Computed values

formula	space group	system	method	remark	result
CaZrPt2As2	P63/mmc	(0001) surface	the study of adsorption in HSE06+D4 (starting from r2SCAN's structures)	-	HSE06+D4 adsorption energy of hydrogen -0.33 eV; HSE06+D4 adsorption energy of sulfur -1.68 eV; ΔE_H* − ΔE_S* at the HSE06-D4 level 1.34 eV
1T-zirconium(IV) sulfide	-	(0001) facet	the study of adsorption in HSE06+D4 (starting from r2SCAN+rVV10's structures)	at this coverage	HSE06+D4 adsorption energy of hydrogen 0.92 eV
AgMg$_2$InTe$_4$	I-42m, no. 121	(102) facet	the study of adsorption in HSE06+D4 (starting from r2SCAN+rVV10's structures)	at this coverage	HSE06+D4 adsorption energy of hydrogen 0.99 eV
BaSn$_3$	P6$_3$/mmc, no. 194	(10-10) facet	the study of adsorption in HSE06+D4 (starting from r2SCAN's structures)	-	HSE06+D4 adsorption energy of hydrogen 0.41 eV; E$_{ads}$ of CO (HSE06+D4) -0.48 eV; HSE06-D4 adsorption energy of H relative to that of CO 0.89 eV